Calculated properties

Q: What does r²SCAN give for Mg2ZnSe2S in Cmc21?
A: The refractive indices for light polarised (along a) is 2.149, the refractive indices for light polarised (along b) is 2.139 and the refractive indices for light polarised (along c) is 2.166.

Q: What does r²SCAN + SOC give for GdCl3 in P63/m?
A: The orbital moments (spins along c, Gd) is 0.015 μB and the orbital moments (spins along a, Gd) is 0.016 μB.

Q: What does r²SCAN give for Ca3La in R-3m?
A: The mean Bader basin volume (Ca) is 34.0 Å³ and the mean Bader basin volume (La) is 62.4 Å³.

Q: What does r²SCAN + SOC give for CrZn5 in Cmmm?
A: The magnetic anisotropy constant is 0.011 MJ/m³ and the magnetic anisotropy energy is 0.0057 meV per magnetic atom.

Task: estimate the r²SCAN + SOC result for YMnCo in Imma.
Answer: orbital moments (spins along b, Mn) 0.003 μB, orbital moments (spins along c, Y) -0.010 μB and orbital moments (spins along c, Mn) 0.005 μB

Q: What does HSE give for interstitial Zn in zinc-blende GaAs in F-43m?
A: The zero phonon line (hole capture at charge +1) is 0.96 eV, the relaxation energy (hole capture at charge +1) is 0.12 eV, the emission peak if radiative (hole capture at charge +1) is 0.83 eV and the emission width at 300 K (hole capture at charge +1) is 0.19 eV.

Q: What does r²SCAN + SOC give for NiPt5Cu6 in Immm?
A: The magnetic anisotropy constant is 0.65 MJ/m³ and the magnetic anisotropy energy is 0.64 meV per magnetic atom.

Q: What does G0W0 and the Wannier-Mott model, for the lowest exciton, which may be dark or indirect give for Ga4SnSe7 in Pc (r2SCAN+rVV10 optimized structure) (remark: estimated for the indirect exciton, with the direct one at 3.00 eV, and with the binding by the Wannier–Mott model)?
A: The computed optical gap is 2.93 eV.
Experiment gives Ga4SnSe7 (Pc) a band gap of 2.55 eV (monoclinic, single crystal).

Q: What does HSE give for K3Ac2CdO6 in C2/m?
A: The computed band gap is 0.18 eV.

Task: estimate the r²SCAN + SOC result for Mn3Al10 in P63/mmc.
Answer: magnetic anisotropy constant 0.0029 MJ/m³ and magnetic anisotropy energy 0.0011 meV per magnetic atom

Task: estimate the r²SCAN result for ZrNb3S6 in P6322.
Answer: states at the Fermi level per eV per atom of its element (Zr 4d) 0.51, states at the Fermi level per eV per atom of its element (Nb 4d) 0.077 and states at the Fermi level per eV per atom of its element (S 3p) 0.013

Q: What does r²SCAN+rVV10 give for S9Sb7Se84 glass?
A: The mean coordination is 2.080 and the formation energy is 0.042 eV/atom.